{"compound": "rhombohedral InTe", "space_group": "R3m, no. 160", "system": "n-type carriers", "method": "HSE06 + spin-orbit coupling", "peak relaxation-time-normalized power factor at 300 K [×10¹⁰ W/(m K² s)]": 8.9, "peak relaxation-time-normalized power factor at 600 K [×10¹⁰ W/(m K² s)]": 25, "peak relaxation-time-normalized power factor at 900 K [×10¹⁰ W/(m K² s)]": 49}
{"compound": "hexagonal PrAuSn", "space_group": "P63mc, no. 186", "system": "n-type carriers", "method": "HSE06", "peak relaxation-time-normalized power factor at 300 K [×10¹⁰ W/(m K² s)]": 11, "peak relaxation-time-normalized power factor at 600 K [×10¹⁰ W/(m K² s)]": 23, "peak relaxation-time-normalized power factor at 900 K [×10¹⁰ W/(m K² s)]": 27}
{"compound": "cubic Ba2MgSeO6", "space_group": "Fm-3m, no. 225", "system": "n-type carriers", "method": "r2SCAN + spin-orbit coupling", "peak relaxation-time-normalized power factor at 300 K [×10¹⁰ W/(m K² s)]": 2.4, "peak relaxation-time-normalized power factor at 600 K [×10¹⁰ W/(m K² s)]": 6.5, "peak relaxation-time-normalized power factor at 900 K [×10¹⁰ W/(m K² s)]": 12}
{"compound": "Sc2GeSe4", "space_group": "Fd-3m", "system": "electrons", "method": "HSE06 + spin-orbit coupling", "peak relaxation-time-normalized power factor at 300 K [×10¹⁰ W/(m K² s)]": 34, "peak relaxation-time-normalized power factor at 600 K [×10¹⁰ W/(m K² s)]": 65, "peak relaxation-time-normalized power factor at 900 K [×10¹⁰ W/(m K² s)]": 84}
{"compound": "tetragonal Ba2S3", "space_group": "I41md, no. 109", "system": "n-type carriers", "method": "HSE06 + spin-orbit coupling", "peak relaxation-time-normalized power factor at 300 K [×10¹⁰ W/(m K² s)]": 43, "peak relaxation-time-normalized power factor at 600 K [×10¹⁰ W/(m K² s)]": 72, "peak relaxation-time-normalized power factor at 900 K [×10¹⁰ W/(m K² s)]": 91}
{"compound": "ZnIn3AsSe4", "space_group": "P1", "system": "holes", "method": "r2SCAN + spin-orbit coupling", "peak relaxation-time-normalized power factor at 300 K [×10¹⁰ W/(m K² s)]": 7.2, "peak relaxation-time-normalized power factor at 600 K [×10¹⁰ W/(m K² s)]": 24, "peak relaxation-time-normalized power factor at 900 K [×10¹⁰ W/(m K² s)]": 42}
{"compound": "(NH4)2SrFe(CN)6", "space_group": "P21/c", "system": "holes", "method": "r2SCAN + spin-orbit coupling", "remark": "The holes are so heavy that they may hop rather than move in bands, which the calculation assumes", "peak relaxation-time-normalized power factor at 300 K [×10¹⁰ W/(m K² s)]": 4.5, "peak relaxation-time-normalized power factor at 600 K [×10¹⁰ W/(m K² s)]": 4.6, "peak relaxation-time-normalized power factor at 900 K [×10¹⁰ W/(m K² s)]": 4.1}
{"compound": "triclinic BaSc2(SeO3)4", "space_group": "P-1, no. 2", "system": "p-type carriers", "method": "HSE06 + spin-orbit coupling", "peak relaxation-time-normalized power factor at 300 K [×10¹⁰ W/(m K² s)]": 7.6, "peak relaxation-time-normalized power factor at 600 K [×10¹⁰ W/(m K² s)]": 13, "peak relaxation-time-normalized power factor at 900 K [×10¹⁰ W/(m K² s)]": 14}
{"compound": "orthorhombic CsBePO4", "space_group": "Pnma, no. 62", "system": "p-type carriers", "method": "HSE06 + spin-orbit coupling", "peak relaxation-time-normalized power factor at 300 K [×10¹⁰ W/(m K² s)]": 13, "peak relaxation-time-normalized power factor at 600 K [×10¹⁰ W/(m K² s)]": 22, "peak relaxation-time-normalized power factor at 900 K [×10¹⁰ W/(m K² s)]": 27}
{"compound": "monoclinic HgMoO4", "space_group": "C2/c, no. 15", "system": "n-type carriers", "method": "HSE06 + spin-orbit coupling", "peak relaxation-time-normalized power factor at 300 K [×10¹⁰ W/(m K² s)]": 27, "peak relaxation-time-normalized power factor at 600 K [×10¹⁰ W/(m K² s)]": 60, "peak relaxation-time-normalized power factor at 900 K [×10¹⁰ W/(m K² s)]": 80}
{"compound": "Ga3AlP4", "space_group": "P-43m", "system": "electrons", "method": "HSE06 + spin-orbit coupling", "peak relaxation-time-normalized power factor at 300 K [×10¹⁰ W/(m K² s)]": 13, "peak relaxation-time-normalized power factor at 600 K [×10¹⁰ W/(m K² s)]": 43, "peak relaxation-time-normalized power factor at 900 K [×10¹⁰ W/(m K² s)]": 91}
{"compound": "rhombohedral perovskite LaAlO3", "system": "n-type carriers", "method": "HSE06 + spin-orbit coupling", "peak relaxation-time-normalized power factor at 300 K [×10¹⁰ W/(m K² s)]": 6.4, "peak relaxation-time-normalized power factor at 600 K [×10¹⁰ W/(m K² s)]": 17, "peak relaxation-time-normalized power factor at 900 K [×10¹⁰ W/(m K² s)]": 31}